{"formula": "TaNbVN3", "sg": "Amm2", "xc": "BLYP", "remark": "doubtful: it includes the strain energy of another functional's geometry", "E_f [eV atom⁻¹]": -1.01}
{"formula": "TiNb3Ru6Al2", "sg": "P-3m1", "xc": "PET-OMat-S (machine-learned potential)", "E_f [eV atom⁻¹]": -0.56}
{"formula": "Sc2GaAlN4", "sg": "Cm", "xc": "GGA-PBE", "E_f [eV atom⁻¹]": -1.16}
{"formula": "Os3RuP8", "sg": "C2/m", "xc": "GGA-PBEsol", "E_f [eV atom⁻¹]": -0.63}
{"formula": "Hf6Co3NiSi6", "sg": "Cm", "xc": "optB88-vdW", "remark": "doubtful: it includes the strain energy of another functional's geometry", "E_f [eV atom⁻¹]": -0.78}
{"formula": "BiTaS4", "sg": "Cm", "xc": "GGA-PBE", "remark": "doubtful: it includes the strain energy of another functional's geometry", "E_f [eV atom⁻¹]": -0.48}
{"formula": "Ti3CN2", "sg": "P-3m1", "xc": "DFT-LDA", "remark": "doubtful: it includes the strain energy of another functional's geometry", "E_f [eV atom⁻¹]": -1.84}
{"formula": "Sn4S2Te5Se", "sg": "Pm", "xc": "PBE+D3(BJ)", "E_f [eV atom⁻¹]": -0.21}
{"formula": "In3AlGa2Se6", "case": "two-dimensional (2D) nanosheet", "xc": "DFT-LDA", "remark": "doubtful: it includes the strain energy of another functional's geometry", "E_f [eV atom⁻¹]": -0.45}
{"formula": "CdAs", "sg": "Pbca", "xc": "PBE+D3(BJ)", "remark": "doubtful: it includes the strain energy of another functional's geometry", "E_f [eV atom⁻¹]": -0.03}
{"formula": "Sr2HfTiO6", "sg": "P4/mbm", "xc": "GGA-PBEsol", "E_f [eV atom⁻¹]": -3.39}
{"formula": "Al2CS", "sg": "R3m", "xc": "GGA-PBEsol", "E_f [eV atom⁻¹]": -0.44}
{"formula": "Pb8SeS3Te4", "sg": "R-3m", "xc": "r²SCAN+rVV10", "remark": "doubtful: it includes the strain energy of another functional's geometry", "E_f [eV atom⁻¹]": -0.59}
{"formula": "CoCu2", "sg": "I4/mmm", "xc": "DFT-LDA", "remark": "doubtful: it includes the strain energy of another functional's geometry", "E_f [eV atom⁻¹]": 0.14}
{"formula": "Zn3CdO4", "sg": "P-43m", "xc": "r²SCAN", "remark": "doubtful: it includes the strain energy of another functional's geometry", "E_f [eV atom⁻¹]": -1.50}
{"formula": "AlGa5NP2As3", "sg": "Cm", "xc": "DFT-LDA", "E_f [eV atom⁻¹]": -0.36}
{"formula": "CuSnO2", "sg": "P4mm", "xc": "MACE-MPA-0 (machine-learned potential)", "remark": "doubtful: it includes the strain energy of another functional's geometry", "E_f [eV atom⁻¹]": -0.95}
{"formula": "WC-type niobium mononitride", "xc": "GGA-PBEsol", "remark": "doubtful: it includes the strain energy of another functional's geometry", "E_f [eV atom⁻¹]": -1.37, "experimental value": "NbN (hexagonal): formation enthalpy = -55.9 kcal/mol (298 K)"}
{"formula": "MgAl", "sg": "Fd-3m", "xc": "PET-MAD-S 1.6 (machine-learned potential)", "E_f [eV atom⁻¹]": 0.05}
{"formula": "Ni5Pd3Ag2Cu2In4", "sg": "Cm", "xc": "GGA-PBEsol", "E_f [eV atom⁻¹]": -0.14}
{"formula": "HfGeSi2O8", "sg": "P21", "xc": "MACE-MPA-0 (machine-learned potential)", "E_f [eV atom⁻¹]": -2.78}
{"formula": "ZrNb3C4", "sg": "R-3m", "xc": "GGA-PBEsol", "E_f [eV atom⁻¹]": -0.72}
{"formula": "Al2AsP", "sg": "Cm", "xc": "GGA-PBEsol", "E_f [eV atom⁻¹]": -0.49}
{"formula": "Ga3Al5Sb2As6", "sg": "Cm", "xc": "GGA-PBEsol", "remark": "doubtful: it includes the strain energy of another functional's geometry", "E_f [eV atom⁻¹]": -0.30}